MgZnPb6S8 in P-1 was studied in HSE06 (remark: doubtful: it includes the strain energy of another functional's geometry), where its mixing energy relative to MgPb3S4 and ZnPb3S4 in the C2/m structure equals 1.018 meV per atom.

BGa4P5 in R3m was studied in HSE06, where its theoretical minimum direct energy gap equals 1.416 eV.

Within optB86b-vdW, Ge3La2Pt2 in P2_1/m is found to have a density of states within about 0.4 eV of the Fermi energy of 0.429 states/eV per atom.

Within HSE06, LuNiPb in P-62m is found to have a density of states within about 0.4 eV of the Fermi energy of 0.309 states/eV per atom.

An isolated sheet of AsCuO2 in P-1 (layer count 3) was studied in sX-LDA, where its valence band maximum below the vacuum level equals 5.89 eV.

The (100) face of Au2InNi in I4/mmm (4.0 Å slab) was studied in LDA, where its work function equals 4.64 eV.

Lead at the gallium position in ordered In0.75Ga0.25N in P-4m2 (1 of 8 replaced) was studied in HSE12s, where its maximum local spin moment equals 0.039 Bohr magnetons.

Within HSEsol, gold at the platinum position (9-fold site) in BLaPt3 in P4mm (doped with 16.7% gold) is found to have a density of states within about 0.4 eV of the Fermi energy of 0.324 states/eV per atom.